Compound, System, Method, Remark, Result
cluster of 2 Ir atoms on the bare RuAl(110) surface, "best structure from the search, no reaction with the substrate", r2SCAN+rVV10, this method missed its lab check; the program warned about an electronic state; the slab's magnetism may be an artefact, per-atom dissociation energy of the supported cluster into isolated adatoms 0.42 eV; energy to remove one atom from the cluster as an isolated adatom 0.84 eV; excess energy per atom relative to the bulk metal 1.10 eV; E_b/n relative to isolated gas-phase atoms (positive = bound) 6.48 eV
surface reaction Al(CH3CH(CH2)CH3)3I(ads) → Al(CH3CH(CH2)CH3)3(ads) + I(ads) on aluminum-terminated γ-TiAl(110), -, rev-vdW-DF2, -, stretched Al-I bond length in the TS geometry (bond breaking) 3.92 Å; magnitude of the TS imaginary frequency with the slab atoms held fixed 27 1/cm; net QTAIM charge on the adsorbate in the transition state -0.84 e; E_ZPE(TS) − E_ZPE(IS) 0.00 eV
"SiMe3Cl adsorbed on Si(100)-(2×1), with one NH2 and one H on each dimer, and every NH2 on the same side of the row", "undissociated, 0.85 molecules/nm²", RPBE-D3//r2SCAN+rVV10, not checked against measurements, adsorption energy (negative if bound) -0.44 eV
gaseous Ta(OEt)2, name: diethoxotantalum, ωB97M-V//ωB97X-D3(BJ), not checked against measurements; a ground state's spin is unsure; spin-contaminated, adiabatic ionization potential 6.52 eV
reaction Ti(N(CH3)2)2(Cp)* → Ti(N(CH3)2)2* + (Cp)* on Si-terminated C54-TiSi2(111), -, RPBE//rev-vdW-DF2, "the barrier may be too low, as DFT didn't follow the whole path; DFT didn't follow the whole path", reaction barrier measured from the adsorbed reactant 1.11 eV
amorphous indium gallium zinc oxide with an atomic ratio of In:Ga:Zn = 1:1:4, "O atom (bonded to 1 In, 1 Ga and 2 Zn; 2.85 Å from the defect) (the higher in coupling of 2 such) at an O vacancy (charge 0; the missing O was bonded to 1 Ga and 2 Zn; nearest metals Ga at 1.5 Å, Zn at 1.7 Å, Zn at 1.7 Å, Zn at 3.4 Å and Zn at 3.4 Å)", HSE06 on r2SCAN geometries, such values missed their lab check; a learned potential made the glass, ¹⁷O C_Q 3.22 MHz
an O vacancy with added H near the interface of amorphous HfO2 on amorphous InGa3Zn2O8, 2.5 Å into the amorphous InGa3Zn2O8 from interface 1, HSE06, one site in one model; the passivant doesn't stay bonded at the defect, "spin-only total magnetic moment of the supercell, charge state +3 0.00 μ_B; nearest-neighbour distance of the H atom (H–O), q = +3 0.980 Å; IAO charge on the hydrogen atom (q = +3) 0.37 e"
"Mo(110), with half a layer of O in threefold hollows (2×1)", "N atom (in C2H6N; bonded to 2 C, and to 2 Mo of the surface) of reacted Ta(NMe2)5 (split into C8H24N4Ta (on Mo and O) and C2H6N (on Mo)), coverage 0.89 per nm²", r2SCAN ΔSCF on r2SCAN+rVV10 geometries, "its lab check passed, but had no case like this; other products may be lower", "E_B(N 1s) (E_F = 0, calibrated to one experimental line) 398.34 eV"
Pt on Au(100) in pseudomorphic registry, 3 ML film, r2SCAN+rVV10, -, work function 5.73 eV; d_min between first-ML atoms and substrate Au 2.84 Å; net Bader charge per atom of the first layer -0.04 e; unsigned Hirshfeld spin moment per atom in the outermost layer 0.33 μ_B; surface-layer d-band centre with respect to the Fermi level -2.17 eV
amorphous Ga2O3 with an O vacancy, "180-atom supercell, sample 8", HSE06 + transition-state theory with r2SCAN prefactors, a learned potential made the glass; not checked against measurements, "common logarithm of the defect's effective diffusion coefficient in cm² s⁻¹, 100 °C, E_F = E_C, trapping at charge 0 included -38.0; common logarithm of the defect's effective diffusion coefficient in cm² s⁻¹, 200 °C, E_F = E_C, trapping at charge 0 included -30.1; common logarithm of the defect's effective diffusion coefficient in cm² s⁻¹, 300 °C, E_F = E_C, trapping at charge 0 included -24.9; common logarithm of the defect's effective diffusion coefficient in cm² s⁻¹, 400 °C, E_F = E_C, trapping at charge 0 included -21.4"
amorphous HfO2 with 6.7 OH per nm², "reaction O-H* + Hf(NEtMe)4 → O-Hf(NEtMe)3* + HNEtMe (Hf(NEtMe)4 = tetrakis(ethylmethylamido)hafnium) at a full inhibitor layer of acetylacetone (enol) (bound by Hacac + OH* → C5H7O2* + H2O; 3.3 per nm²), less one molecule per cell,, 1.19 nm² cell, gas at 10 Pa", transition-state theory on optB88-vdW//r2SCAN+rVV10, not checked against measurements; crowded by its periodic images; one patch of a glass that a learned potential made; with estimated vibrations, Arrhenius activation energy of the surface reaction starting from the adsorbed state at 250 °C 1.79 eV; log10[k(250 °C)/s⁻¹] for the adsorbed precursor state reacting -9.3
bare Cu(111), "ordered monolayer of the phosphonic acid C12H27O3P (R-PO(OH)2 → RPO3* + H2, R = dodecyl), 5.21 molecules per nm², 2 per cell", r2SCAN+rVV10 on rev-vdW-DF2 geometries, "not checked against measurements; includes a rearrangement of the surface; without spin, though the layer may be magnetic", "per-molecule reaction energy ΔE_r (from the uncoated surface and gaseous reactant, ΔE_r < 0 favorable) -1.47 eV"
Al adatom on Al-terminated D513 Ni2Al3(10-10), "unreconstructed surface, lowest-energy termination", GGA-PBEsol, the same calculation in r2SCAN missed its lab check on pure metals' adatoms, migration barrier parallel to [010] 0.57 eV; E_TS − E(lowest metastable state) on the migration path along [010] 0.51 eV; migration energy perpendicular to [010] 0.58 eV
vacant O site near the junction of HfSiO4 with the (001) surface of Si, "0.4 Å into the amorphous HfSiO4 from interface 1, the upper (001) face of Si against HfSiO4, total charge +1, reaction: H in the O vacancy → the vacancy + H on a nearby anion", r²SCAN, one path at one site in one model; the products have a lower arrangement; only H's modes are counted; not checked against measurements, "zero-point energy correction to the forward activation energy, with hydrogen -0.059 eV; zero-point correction to the forward migration or reaction barrier for ²H -0.042 eV; ΔZPE‡_rev (H) -0.139 eV; zero-point energy correction to the reverse barrier for deuterium -0.098 eV; ΔE_ZPE (reaction, H) 0.080 eV; ZPE correction to the reaction energy (D) 0.056 eV"
clean (0001) facet of Co, "reaction MoOF4 → MoF4* + O*, supercell area of 0.84 nm²", optB88-vdW//r2SCAN+rVV10, r2SCAN+rVV10 missed its lab check on barriers; a higher saddle may lie on the way; a lower path may exist; a structure isn't fully relaxed; the adsorbed molecule has a nearly broken bond, energy barrier with respect to the adsorbed state 0.70 eV
β-Si3N4(0001) with 6.0 NH2 and 6.0 NH per nm², "N atom (in C6H23HfN6Ti; bonded to H, Ti and Hf; donating an H bond to N) of the adsorbed product of the step Hf-N-H* + Ti(NMe2)4 → Hf-N-Ti(NMe2)3* + HNMe2 (earlier: HfCl4 binds at N-H and loses Cl as HCl, then NH3 replaces the grafted group's Cl with NH2, releasing HCl (three times)), coverage 0.67 per nm²", PBEsol ΔSCF on r2SCAN+rVV10 geometries, not checked against measurements; the product may have lower forms, ΔBE(N 1s) vs. N bonded to 2 C and Ti in Ti(NMe2)4(g) -3.49 eV